compound, space group, case, method, remark, result
rubidium hexachlorotellurate (Rb2TeCl6), I4/m, "Sb_Te defect, 1 out of 4", DFT-r2SCAN, -, lattice constant a 7.258 Å; lattice constant c 10.28 Å; mean distance from the doped site to its 6 nearest neighbours 2.516 Å; change in volume per atom -0.761 %
SrLaRu2Ge2, P4mm, "Ru_La^{0} defect, supercell of 24 atoms", DFT-PBEsol, -, density of states within about 0.4 eV of the Fermi level 0.761 states/eV per atom
Ta5Te2, I4/mmm, -, rMS-RPBEl, -, theoretical band gap 0.0 eV
Ti2FeAl3, P63/mmc, -, SOGGA, -, density of states within about 0.4 eV of the Fermi level 1.094 states/eV per atom; spin polarisation near the Fermi level 0.71 %; largest spin moment on one atom 0.159 μB
BeAg2SnSe4(100) slab, I-4, slab thickness = 8.8 Å, DFT-HSE06, -, ionization potential 5.4 eV
Ga5Al2As6Sb, Cm, "Ga_Al^{0} defect (next to 4 As), supercell of 42 atoms", rev-vdW-DF2, -, theoretical gap between filled and empty levels 0.000 eV
CaZrN2, R-3m, "V_N^{0} defect, vs. pure elements, 28 atoms/cell", DFT-PBEsol, -, defect formation energy 3.3 eV
Au3Ag2In2(100) slab, C2/m, slab thickness = 9.2 Å, DFT-PBEsol, "doubtful: the cells may differ in a second way, such as a distortion that only some of them made, so their differences needn't come from the stated change", surface energy 1.0 J/m²